DFT results

Mg2InPN4 in Pmn21, n-type conduction / HSE06 + SOC / Seebeck coefficient at 600 K and a carrier concentration of 1e+18 cm⁻³ -434 μV K⁻¹ / Seebeck coefficient at 600 K and a carrier concentration of 1e+19 cm⁻³ -241 μV K⁻¹ / Seebeck coefficient at 600 K and a carrier concentration of 1e+20 cm⁻³ -87 μV K⁻¹
MgZn3W4O16 in P2, n-type conduction / HSE06 + SOC / Seebeck coefficient at 600 K and a carrier concentration of 1e+18 cm⁻³ -663 μV K⁻¹ / Seebeck coefficient at 600 K and a carrier concentration of 1e+19 cm⁻³ -465 μV K⁻¹ / Seebeck coefficient at 600 K and a carrier concentration of 1e+20 cm⁻³ -272 μV K⁻¹ / Seebeck coefficient at 600 K and a carrier concentration of 1e+21 cm⁻³ -109 μV K⁻¹
zinc-blende InP, n-type conduction / r²SCAN + SOC / Seebeck coefficient at 600 K and a carrier concentration of 1e+18 cm⁻³ -272 μV K⁻¹ / Seebeck coefficient at 600 K and a carrier concentration of 1e+19 cm⁻³ -111 μV K⁻¹
Sr5Ca3Si4 in Pm, holes / HSE06 + SOC / Seebeck coefficient at 600 K and a carrier concentration of 1e+18 cm⁻³ 630 μV K⁻¹ / Seebeck coefficient at 600 K and a carrier concentration of 1e+19 cm⁻³ 434 μV K⁻¹ / Seebeck coefficient at 600 K and a carrier concentration of 1e+20 cm⁻³ 245 μV K⁻¹ / Seebeck coefficient at 600 K and a carrier concentration of 1e+21 cm⁻³ 95 μV K⁻¹
Cu2ZnSnTe2Se2 in C2, n-type conduction / HSE06 + SOC / Seebeck coefficient at 600 K and a carrier concentration of 1e+18 cm⁻³ -422 μV K⁻¹ / Seebeck coefficient at 600 K and a carrier concentration of 1e+19 cm⁻³ -252 μV K⁻¹ / Seebeck coefficient at 600 K and a carrier concentration of 1e+20 cm⁻³ -114 μV K⁻¹
MgSeO3 in Pnma, electrons / HSE06 + SOC / Seebeck coefficient at 600 K and a carrier concentration of 1e+18 cm⁻³ -707 μV K⁻¹ / Seebeck coefficient at 600 K and a carrier concentration of 1e+19 cm⁻³ -508 μV K⁻¹ / Seebeck coefficient at 600 K and a carrier concentration of 1e+20 cm⁻³ -311 μV K⁻¹ / Seebeck coefficient at 600 K and a carrier concentration of 1e+21 cm⁻³ -126 μV K⁻¹
MgZnO2 in P3m1, n-type conduction / r²SCAN + SOC / Seebeck coefficient at 600 K and a carrier concentration of 1e+18 cm⁻³ -423 μV K⁻¹ / Seebeck coefficient at 600 K and a carrier concentration of 1e+19 cm⁻³ -232 μV K⁻¹ / Seebeck coefficient at 600 K and a carrier concentration of 1e+20 cm⁻³ -81 μV K⁻¹
stannite Cu2CdGeS4, n-type conduction / r²SCAN + SOC (remark: The undoped crystal's own electrons and holes change the coefficient by 10 μV/K or more up to 10¹⁸ per cm³ at 900 K, and the second set's often at heavier doping and lower temperature too. Those values hang on the gap, and on giving electrons and holes the same relaxation time. r2SCAN usually makes a gap too narrow. HSE06 gives these bands a gap of 1.60 eV) / Seebeck coefficient at 600 K and a carrier concentration of 1e+18 cm⁻³ -347 μV K⁻¹ / Seebeck coefficient at 600 K and a carrier concentration of 1e+19 cm⁻³ -167 μV K⁻¹ / Seebeck coefficient at 600 K and a carrier concentration of 1e+20 cm⁻³ -66 μV K⁻¹
BaIn2F8 in C2/m, holes / r²SCAN + SOC (remark: The holes are so heavy that they may hop rather than move in bands, which the calculation assumes) / Seebeck coefficient at 600 K and a carrier concentration of 1e+18 cm⁻³ 802 μV K⁻¹ / Seebeck coefficient at 600 K and a carrier concentration of 1e+19 cm⁻³ 603 μV K⁻¹ / Seebeck coefficient at 600 K and a carrier concentration of 1e+20 cm⁻³ 404 μV K⁻¹ / Seebeck coefficient at 600 K and a carrier concentration of 1e+21 cm⁻³ 202 μV K⁻¹
cristobalite-like GeSe2 in I-42d, holes / HSE06 + SOC / Seebeck coefficient at 600 K and a carrier concentration of 1e+18 cm⁻³ 607 μV K⁻¹ / Seebeck coefficient at 600 K and a carrier concentration of 1e+19 cm⁻³ 412 μV K⁻¹ / Seebeck coefficient at 600 K and a carrier concentration of 1e+20 cm⁻³ 242 μV K⁻¹ / Seebeck coefficient at 600 K and a carrier concentration of 1e+21 cm⁻³ 132 μV K⁻¹
LaAgTeS in R-3m, n-type conduction / r²SCAN + SOC / Seebeck coefficient at 600 K and a carrier concentration of 1e+18 cm⁻³ -667 μV K⁻¹ / Seebeck coefficient at 600 K and a carrier concentration of 1e+19 cm⁻³ -469 μV K⁻¹ / Seebeck coefficient at 600 K and a carrier concentration of 1e+20 cm⁻³ -272 μV K⁻¹ / Seebeck coefficient at 600 K and a carrier concentration of 1e+21 cm⁻³ -96 μV K⁻¹
Ag4TiSe4 in I-42m, holes / r²SCAN + SOC (remark: The undoped crystal's own electrons and holes change the coefficient by 10 μV/K or more up to 10¹⁸ per cm³ at 900 K, and the second set's often at heavier doping and lower temperature too. Those values hang on the gap, and on giving electrons and holes the same relaxation time. r2SCAN usually makes a gap too narrow. HSE06 gives these bands a gap of 1.92 eV) / Seebeck coefficient at 600 K and a carrier concentration of 1e+18 cm⁻³ 687 μV K⁻¹ / Seebeck coefficient at 600 K and a carrier concentration of 1e+19 cm⁻³ 489 μV K⁻¹ / Seebeck coefficient at 600 K and a carrier concentration of 1e+20 cm⁻³ 293 μV K⁻¹ / Seebeck coefficient at 600 K and a carrier concentration of 1e+21 cm⁻³ 125 μV K⁻¹
NaLi2AsO4 in Pmn21, electrons / HSE06 + SOC / Seebeck coefficient at 600 K and a carrier concentration of 1e+18 cm⁻³ -498 μV K⁻¹ / Seebeck coefficient at 600 K and a carrier concentration of 1e+19 cm⁻³ -302 μV K⁻¹ / Seebeck coefficient at 600 K and a carrier concentration of 1e+20 cm⁻³ -127 μV K⁻¹
Ta3O6N in Cm, holes / r²SCAN + SOC / Seebeck coefficient at 600 K and a carrier concentration of 1e+18 cm⁻³ 712 μV K⁻¹ / Seebeck coefficient at 600 K and a carrier concentration of 1e+19 cm⁻³ 514 μV K⁻¹ / Seebeck coefficient at 600 K and a carrier concentration of 1e+20 cm⁻³ 315 μV K⁻¹ / Seebeck coefficient at 600 K and a carrier concentration of 1e+21 cm⁻³ 113 μV K⁻¹
La4N2Se2S in C2/m, holes / r²SCAN + SOC (remark: The undoped crystal's own electrons and holes change the coefficient by 10 μV/K or more up to 10¹⁸ per cm³ at 900 K, and the second set's often at heavier doping and lower temperature too. Those values hang on the gap, and on giving electrons and holes the same relaxation time. r2SCAN usually makes a gap too narrow. HSE06 gives these bands a gap of 1.62 eV) / Seebeck coefficient at 600 K and a carrier concentration of 1e+18 cm⁻³ 585 μV K⁻¹ / Seebeck coefficient at 600 K and a carrier concentration of 1e+19 cm⁻³ 388 μV K⁻¹ / Seebeck coefficient at 600 K and a carrier concentration of 1e+20 cm⁻³ 203 μV K⁻¹ / Seebeck coefficient at 600 K and a carrier concentration of 1e+21 cm⁻³ 81 μV K⁻¹
beta-BaMo2TeO9, holes / r²SCAN + SOC (remark: The holes are so heavy that they may hop rather than move in bands, which the calculation assumes) / Seebeck coefficient at 600 K and a carrier concentration of 1e+18 cm⁻³ 775 μV K⁻¹ / Seebeck coefficient at 600 K and a carrier concentration of 1e+19 cm⁻³ 577 μV K⁻¹ / Seebeck coefficient at 600 K and a carrier concentration of 1e+20 cm⁻³ 378 μV K⁻¹ / Seebeck coefficient at 600 K and a carrier concentration of 1e+21 cm⁻³ 180 μV K⁻¹
AuAsS in Pca21, holes / HSE06 + SOC / Seebeck coefficient at 600 K and a carrier concentration of 1e+18 cm⁻³ 637 μV K⁻¹ / Seebeck coefficient at 600 K and a carrier concentration of 1e+19 cm⁻³ 440 μV K⁻¹ / Seebeck coefficient at 600 K and a carrier concentration of 1e+20 cm⁻³ 246 μV K⁻¹ / Seebeck coefficient at 600 K and a carrier concentration of 1e+21 cm⁻³ 77 μV K⁻¹
Ba2CaGa2As4 in C2/m, holes / r²SCAN + SOC (remark: The undoped crystal's own electrons and holes change the coefficient by 10 μV/K or more up to 10¹⁸ per cm³ at 300 K, up to 10²⁰ at 600 K and up to 10²⁰ at 900 K, and the second set's often at heavier doping and lower temperature too. Those values, of which some even have their sign reversed, hang on the gap, and on giving electrons and holes the same relaxation time. r2SCAN usually makes a gap too narrow. HSE06 gives these bands a gap of 0.52 eV) / Seebeck coefficient at 600 K and a carrier concentration of 1e+18 cm⁻³ -97 μV K⁻¹ / Seebeck coefficient at 600 K and a carrier concentration of 1e+19 cm⁻³ 33 μV K⁻¹ / Seebeck coefficient at 600 K and a carrier concentration of 1e+20 cm⁻³ 256 μV K⁻¹ / Seebeck coefficient at 600 K and a carrier concentration of 1e+21 cm⁻³ 94 μV K⁻¹
Sr2LaBiO6 in R-3, electrons / HSE06 + SOC / Seebeck coefficient at 600 K and a carrier concentration of 1e+18 cm⁻³ -629 μV K⁻¹ / Seebeck coefficient at 600 K and a carrier concentration of 1e+19 cm⁻³ -432 μV K⁻¹ / Seebeck coefficient at 600 K and a carrier concentration of 1e+20 cm⁻³ -240 μV K⁻¹ / Seebeck coefficient at 600 K and a carrier concentration of 1e+21 cm⁻³ -92 μV K⁻¹
CdZn7Se8 in F-43m, n-type conduction / r²SCAN + SOC / Seebeck coefficient at 600 K and a carrier concentration of 1e+18 cm⁻³ -319 μV K⁻¹ / Seebeck coefficient at 600 K and a carrier concentration of 1e+19 cm⁻³ -142 μV K⁻¹ / Seebeck coefficient at 600 K and a carrier concentration of 1e+20 cm⁻³ -44 μV K⁻¹
Ca2ZrTiSi2O10 in P-1, electrons / HSE06 + SOC (remark: The electrons are so heavy that they may hop rather than move in bands, which the calculation assumes) / Seebeck coefficient at 600 K and a carrier concentration of 1e+18 cm⁻³ -778 μV K⁻¹ / Seebeck coefficient at 600 K and a carrier concentration of 1e+19 cm⁻³ -580 μV K⁻¹ / Seebeck coefficient at 600 K and a carrier concentration of 1e+20 cm⁻³ -380 μV K⁻¹ / Seebeck coefficient at 600 K and a carrier concentration of 1e+21 cm⁻³ -176 μV K⁻¹
Sr2Cu2ZrS5 in C2/m, n-type conduction / HSE06 + SOC / Seebeck coefficient at 600 K and a carrier concentration of 1e+18 cm⁻³ -567 μV K⁻¹ / Seebeck coefficient at 600 K and a carrier concentration of 1e+19 cm⁻³ -371 μV K⁻¹ / Seebeck coefficient at 600 K and a carrier concentration of 1e+20 cm⁻³ -190 μV K⁻¹ / Seebeck coefficient at 600 K and a carrier concentration of 1e+21 cm⁻³ -55 μV K⁻¹
YZnInSe3 in Cmcm, n-type conduction / r²SCAN + SOC / Seebeck coefficient at 600 K and a carrier concentration of 1e+18 cm⁻³ -729 μV K⁻¹ / Seebeck coefficient at 600 K and a carrier concentration of 1e+19 cm⁻³ -531 μV K⁻¹ / Seebeck coefficient at 600 K and a carrier concentration of 1e+20 cm⁻³ -334 μV K⁻¹ / Seebeck coefficient at 600 K and a carrier concentration of 1e+21 cm⁻³ -148 μV K⁻¹
BaTaSbO6 in P-31c, holes / r²SCAN + SOC / Seebeck coefficient at 600 K and a carrier concentration of 1e+18 cm⁻³ 766 μV K⁻¹ / Seebeck coefficient at 600 K and a carrier concentration of 1e+19 cm⁻³ 568 μV K⁻¹ / Seebeck coefficient at 600 K and a carrier concentration of 1e+20 cm⁻³ 372 μV K⁻¹ / Seebeck coefficient at 600 K and a carrier concentration of 1e+21 cm⁻³ 188 μV K⁻¹
CuZnGaSe3 in Cm, holes / HSE06 + SOC / Seebeck coefficient at 600 K and a carrier concentration of 1e+18 cm⁻³ 606 μV K⁻¹ / Seebeck coefficient at 600 K and a carrier concentration of 1e+19 cm⁻³ 408 μV K⁻¹ / Seebeck coefficient at 600 K and a carrier concentration of 1e+20 cm⁻³ 216 μV K⁻¹ / Seebeck coefficient at 600 K and a carrier concentration of 1e+21 cm⁻³ 62 μV K⁻¹
CuNbO3 in P21/c, n-type conduction / r²SCAN + SOC (remark: The undoped crystal's own electrons and holes change the coefficient by 10 μV/K or more up to 10¹⁸ per cm³ at 600 K and up to 10¹⁹ at 900 K, and the second set's often at heavier doping and lower temperature too. Those values hang on the gap, and on giving electrons and holes the same relaxation time. r2SCAN usually makes a gap too narrow. HSE06 gives these bands a gap of 1.80 eV) / Seebeck coefficient at 600 K and a carrier concentration of 1e+18 cm⁻³ -663 μV K⁻¹ / Seebeck coefficient at 600 K and a carrier concentration of 1e+19 cm⁻³ -483 μV K⁻¹ / Seebeck coefficient at 600 K and a carrier concentration of 1e+20 cm⁻³ -293 μV K⁻¹ / Seebeck coefficient at 600 K and a carrier concentration of 1e+21 cm⁻³ -140 μV K⁻¹
Sr5Se4S in I4/mmm, n-type conduction / HSE06 + SOC / Seebeck coefficient at 600 K and a carrier concentration of 1e+18 cm⁻³ -576 μV K⁻¹ / Seebeck coefficient at 600 K and a carrier concentration of 1e+19 cm⁻³ -379 μV K⁻¹ / Seebeck coefficient at 600 K and a carrier concentration of 1e+20 cm⁻³ -191 μV K⁻¹ / Seebeck coefficient at 600 K and a carrier concentration of 1e+21 cm⁻³ -58 μV K⁻¹
AgMgAlF6 in P-31c, n-type conduction / r²SCAN + SOC / Seebeck coefficient at 600 K and a carrier concentration of 1e+18 cm⁻³ -515 μV K⁻¹ / Seebeck coefficient at 600 K and a carrier concentration of 1e+19 cm⁻³ -319 μV K⁻¹ / Seebeck coefficient at 600 K and a carrier concentration of 1e+20 cm⁻³ -143 μV K⁻¹
Mg3In2Se6 in R3, electrons / HSE06 + SOC / Seebeck coefficient at 600 K and a carrier concentration of 1e+18 cm⁻³ -381 μV K⁻¹ / Seebeck coefficient at 600 K and a carrier concentration of 1e+19 cm⁻³ -193 μV K⁻¹ / Seebeck coefficient at 600 K and a carrier concentration of 1e+20 cm⁻³ -63 μV K⁻¹
TaON in C2/m, electrons / HSE06 + SOC / Seebeck coefficient at 600 K and a carrier concentration of 1e+18 cm⁻³ -690 μV K⁻¹ / Seebeck coefficient at 600 K and a carrier concentration of 1e+19 cm⁻³ -492 μV K⁻¹ / Seebeck coefficient at 600 K and a carrier concentration of 1e+20 cm⁻³ -296 μV K⁻¹ / Seebeck coefficient at 600 K and a carrier concentration of 1e+21 cm⁻³ -118 μV K⁻¹
Sr(IO3)2·H2O in C2/c, holes / r²SCAN + SOC / Seebeck coefficient at 600 K and a carrier concentration of 1e+18 cm⁻³ 736 μV K⁻¹ / Seebeck coefficient at 600 K and a carrier concentration of 1e+19 cm⁻³ 538 μV K⁻¹ / Seebeck coefficient at 600 K and a carrier concentration of 1e+20 cm⁻³ 340 μV K⁻¹ / Seebeck coefficient at 600 K and a carrier concentration of 1e+21 cm⁻³ 147 μV K⁻¹
Ga2SbAs in I-42d, electrons / HSE06 + SOC / Seebeck coefficient at 600 K and a carrier concentration of 1e+18 cm⁻³ -333 μV K⁻¹ / Seebeck coefficient at 600 K and a carrier concentration of 1e+19 cm⁻³ -228 μV K⁻¹ / Seebeck coefficient at 600 K and a carrier concentration of 1e+20 cm⁻³ -142 μV K⁻¹